Calculated properties

- (2×2)-O_hcp/Ru(0001) at θ_O = 0.25, N atom (bonded to 2 H and N, and to Ru of the surface) of intact adsorbed N2H4, coverage 0.99 per nm²: r2SCAN+rVV10 bond length N-H 1.02 Å, bond length N-N 1.45 Å, bond length N-Ru (to the surface) 2.18 Å, height above the adsorbate-free surface's top heavy atom 1.0 Å
- hydroxylated monoclinic HfO2(-111), with 2.3 terminal OH and 2.3 bridging OH per nm², Hf atom (in Cl2Hf; bonded to 2 Cl, and to 2 O of the surface) of the adsorbed product of the step O-H* + O-HfCl3* → (O)2HfCl2* + HCl (earlier: HfCl4 binds at O-H and loses Cl as HCl), coverage 0.76 per nm²: HSE06 ΔSCF on r2SCAN+rVV10 geometries (remark: not checked against measurements; the product may have lower forms; less sure for a transition metal in a compound) core-level Hf 4f7/2 binding-energy shift (relative to Hf bonded to 4 Cl in gaseous HfCl4) -2.51 eV
- O vacancy with added SH near the interface of amorphous Al2O3 on amorphous InGaZnO4, 0.2 Å into the amorphous InGaZnO4 from interface 1: TASK (remark: one site in one model; one charge is only metastable; the glass itself may hold the carrier; the passivant doesn't stay bonded at the defect; the same calculation in HSE06 missed its lab check) transition level above valence band of amorphous InGaZnO4 (+4/+3) -0.16 eV
- 4H-SiC(0001) that is otherwise covered with H, reaction SiH3Cl(g) → SiH3* + Cl* (dissociative adsorption) at two neighbouring top atoms (bare Si and bare Si), 0.98 nm² cell: rev-vdW-DF2//r2SCAN+rVV10 (remark: r2SCAN+rVV10 missed its lab check on barriers; a spin crossing wasn't calculated; its electronic state is in doubt) activation barrier (from the adsorbed state) 0.01 eV, transition-state energy (relative to the separated reactants) -0.27 eV, reverse barrier 2.92 eV, overall barrier (largest rise from any state to a later one) 0.01 eV
- gas-phase reaction AlH2(hfac) → AlH2 + hfac, hfac: hexafluoroacetylacetonate: CCSD(T)//PBE0-D3(BJ) (remark: not checked against measurements) reaction enthalpy at 298 K 572.9 kJ/mol
- amorphous SiO2 surface bearing 4.1 OH groups per nm², tetrakis(dimethylamido)hafnium adsorbed on a full inhibitor layer of butyl(dimethylamino)dimethylsilane (bound by SiMe2(nBu)(NMe2) + H* → SiC6H15* + C2H7N; 2.1 per nm²), less one molecule per cell,, 1.45 nm² cell: transition-state theory on r2SCAN+rVV10 (remark: not checked against measurements; one patch of a glass that a learned potential made; the slab has a lower form; with estimated vibrations) Arrhenius activation energy of molecular desorption (250 °C) 1.01 eV, log10 of the prefactor of molecular desorption in s⁻¹ (250 °C) 19.1, log10 of the rate constant of molecular desorption in s⁻¹ (150 °C) 7.1, log10 of the rate constant of molecular desorption in s⁻¹ (250 °C) 9.4, log10 of the rate constant of molecular desorption in s⁻¹ (350 °C) 10.9
- rutile TiO2 with 1 Zn for Ti and 1 O vacancy in 8 formula units, lowest arrangement found, stress-free, space group Cm: HSE06 on r2SCAN+rVV10 geometries (remark: not checked against measurements) theoretical band gap 3.82 eV
- GeSi3 (P-4m2), Al on Si's site, an ordered alloy, on the 2g site with 2 Si + 2 Ge neighbours at a mean 2.38 Å, with the pure elements as reservoirs: rev-vdW-DF2 with HSE06 band edges (remark: not checked against measurements) formation energy with Fermi level in mid gap 0.50 eV, most stable charge with Fermi level in mid gap -1 e
- H2S adsorbed on Si(111), with one F on each top Si atom, coverage 0.87 per nm², intact: r2SCAN+rVV10 (remark: an idealized termination) shortest nonbonded distance from adsorbate S to surface F 2.90 Å, largest change in S-H bond length on adsorption 0.002 Å
- CCCC* dissociation into CCC* and C* on the Si-terminated NbSi2(10-12) surface: rev-vdW-DF2 (remark: the surface itself rearranges) C-C distance in the transition state (breaking bond) 1.92 Å, magnitude of the transition state's imaginary frequency (rigid slab) 413 cm-1, net Bader charge on the adsorbate in the transition state -4.76 e, zero-point correction to the forward barrier -0.07 eV
- atomic oxygen adsorbed on rhodium (111) with chlorine preadsorbed at 4.0 atoms/nm², 1.01 nm² cell: r2SCAN+rVV10//rev-vdW-DF2 (remark: the same calculation in rev-vdW-DF2 missed its lab check on clean surfaces; the slab's lower magnetic state isn't used) formation energy (against H2O(g) and H2(g)) 0.56 eV, change in adsorption energy from the clean surface (positive if weaker) 0.39 eV
- amorphous InGaZnO4, O atom (bonded to 1 In, 1 Ga and 1 Zn; 2.77 Å from the defect) at an O vacancy holding one H (charge -1; as H on metal; the missing O was bonded to 3 In and 1 Zn; nearest metals Zn at 1.6 Å, In at 1.9 Å, In at 2.4 Å, In at 2.4 Å and Ga at 3.5 Å): r2SCAN (remark: such values missed their lab check; a learned potential made the glass; metals trap two of the electrons, and in HSE06 such forms are almost never as stable as charge +1) quadrupole coupling C_Q of ¹⁷O 5.26 MHz, field-gradient asymmetry η 0.45